Calculated properties

Mn5B6 [Cmmm] (ferromagnetically ordered) was studied in DFT (LDA) (remark: doubtful: the result may owe much to the strain of another method's geometry), where its maximum local spin moment equals 1.648 μB.